Computed values

## Ba2CoOsO6 (I4/mmm)
hybrid DFT (HSE06) results
remark: not the ground state
magnetization M: 0.61 μ_B/atom